Simulation summary

r2SCAN+rVV10 with HSE06 band edges gives the BaB$_{2}$Se$_{6}$(001)/La$_{2}$Zr$_{2}$O$_{7}$(110) interface a valence band offset (BaB$_{2}$Se$_{6}$ relative to La$_{2}$Zr$_{2}$O$_{7}$) of 1.69 eV and a conduction band offset (BaB$_{2}$Se$_{6}$ relative to La$_{2}$Zr$_{2}$O$_{7}$) of -1.26 eV.
r2SCAN+rVV10 with HSE06 band edges predicts that the ZnTe(100)/MgGeAs$_{2}$(001) interface (remark: not checked against measurements) has a valence band offset (ZnTe relative to MgGeAs$_{2}$) of 0.35 eV and a conduction band offset (ZnTe relative to MgGeAs$_{2}$) of 0.87 eV.
r2SCAN+rVV10 with HSE06 band edges gives the ZnSe$_{2}$(110)/cubic C(110) interface a valence band offset (ZnSe$_{2}$ relative to C) of 1.16 eV and a conduction band offset (ZnSe$_{2}$ relative to C) of -2.50 eV.
HSE06 predicts that the SiGe(110)/InGaP$_{2}$(112) [zincblende (110)] interface, coincidence cell 2 (remark: not checked against measurements) has a valence band offset (SiGe relative to InGaP$_{2}$) of 0.59 eV and a conduction band offset (SiGe relative to InGaP$_{2}$) of -0.18 eV.